Simulation summary

PtMnSe₂S₂ (P2/m, monoclinic) was studied in PBE0-1/3 (remark: not the ground state), where its theoretical band-gap energy equals 0.4 eV.
An antimony dopant on a silicon site (SbSi) (4-fold site) in NiIrSi₄ (R3̄m, rhombohedral) (1 in every 16 substituted) was studied in DFT (r2SCAN), where its N(E) within ~0.4 eV of EF equals 0.233 states/eV per atom.
Within HSE12s, chalcopyrite zinc germanium phosphide (I4̄2d, tetragonal) is found to have a theoretical band-gap energy of 1.9 eV. Measurements on ZnGeP2 (I-42d) find a band gap of 2.2 eV (chalcopyrite, 0 K, direct).
Within DFT (r2SCAN), an antimony dopant on a lead site (SbPb) (site 1 of 2) in SnPb₃Se₄ (Pmn2₁, orthorhombic) (1 in every 12 substituted) is found to have a lattice parameter a of 12.34 Å, a b-axis lattice constant of 6.173 Å, a cell parameter along the c axis of 6.173 Å, an average distance from the impurity site to the 6 nearest atoms of 3.045 Å and an atomic volume change ΔΩ/Ω0 of -0.118 %.
Within DFT (PBEsol), Al₃AgTi₂ (Cmmm, orthorhombic) is found to have a lowest zone-center optical phonon frequency (negative if imaginary) of 116.9 cm^-1.
The (101) face of In₄AgAu (P4/mmm, tetragonal) (11.3 Å thick layer) was studied in r2SCAN+SOC, where its theoretical band-gap energy equals 0.0 eV.
The (110) face of Au₄Ta (I4/mmm, tetragonal) (8.2 Å thick layer) was studied in hybrid DFT (HSE06), where its theoretical band-gap energy equals 0.0 eV.
A neutral H interstitial in Ga6Al2NP7 (Pm) (32-atom cell) was studied in DFT (r2SCAN), where its largest displacement of a host atom equals 0.514 Å.
Sc4Te3Se3 (C2) was studied in hybrid DFT (HSE06), where its density equals 4.871 g/cm³, its average nearest-neighbor distance ⟨dNN⟩ equals 2.727 Å, its lattice parameter a equals 12.11 Å, its b-axis lattice constant equals 7.032 Å, its cell parameter along the c axis equals 7.585 Å and its β (conventional cell) equals 122.5 deg.
Within HISS, Na substituting for Cu in stannite Cu2ZnSiTe4 (I-42m) (1 in 10) is found to have a theoretical largest spacing between adjacent energy levels near the Fermi level of 1.551 eV and a theoretical occupied-unoccupied gap of 1.551 eV. Experiment gives undoped Cu2ZnSiTe4 (tetragonal, I-42m) a band gap of 1.47 eV.
Within DFT (r2SCAN), ScZr2NbC4 (Imma) is found to have an enthalpy of formation of -0.9 eV atom⁻¹.
Within optPBE-vdW, SnAu₆In₂Sr₄Ge₇ (I4̄2m, tetragonal) is found to have a N(E) within ~0.4 eV of EF of 0.327 states/eV per atom and a mixing enthalpy with respect to P4̄m2 Sr₂InAu₃Sn₄ and P4̄m2 Sr₂InAu₃Ge₄ of -0.546 meV atom⁻¹.
Within DFT (r2SCAN), a (11-20) film of Ti₂O₃ (titanium(III) oxide) (approximately 8 Å thick, with S on the outermost O sites) is found to have an E_vac − EF of 5.1 eV.
A neutral Ni-on-Pt antisite in Rh2PtNiAl4 (R-3m) (32-atom cell, from the pure elements) was studied in SevenNet-0 (machine-learned potential), where its defect formation enthalpy ΔHf equals 0.8 eV.
Within DFT (r2SCAN), CdSiSbAs (I212121) is found to have a Debye temperature from elastic constants of 261.8 K.
A neutral vanadium antisite on the tantalum site (next to 1 Hf, 3 Ta and 12 V) in V₈Ta₃Hf (P3m1, trigonal) (36-atom host supercell) was studied in HSE12s, where its N(E) within ~0.4 eV of EF equals 1.088 states/eV per atom.
Within optB88-vdW, SrRbSb (P4/nmm, tetragonal) is found to have a compression modulus of 17 GPa.
Within DFT-LDA, the (110) face of RhCrTi₂ (P4/mmm, tetragonal) (6.4 Å thick layer) is found to have a total magnetic moment per atom of 0.3 μB per atom.
Cl substituting for Te in kotulskite (PdTe) (P63/mmc) (1 in 16) was studied in PET-MAD-S 1.6 (machine-learned potential), where its substitution energy E_sub equals -0.1 eV.
Within v2-sregTM, the (110) face of PdIrNb₂ (P4/mmm, tetragonal) (7.9 Å thick layer) is found to have a N(E) within ~0.2 eV of EF of 0.880 states/eV per atom.
V₂Ta Laves phase (Fd3̄m, cubic) was studied in HISS, where its N(E) within ~0.4 eV of EF equals 1.068 states/eV per atom.
An arsenic dopant on an antimony site (AsSb) in AuZr₃Hf₃Sb₂ (P31m, trigonal) (1 in every 6 substituted) was studied in DFT (PBEsol), where its substitution energy E_sub equals -0.5 eV.
Sc2HfO5 (Cmcm) was studied in hybrid DFT (HSE06), where its theoretical band-gap energy equals 6.6 eV.
Within hybrid DFT (HSE06), a (100) film of Rh₂Ge (~11 Å thick) is found to have an E_vac − EF of 4.6 eV.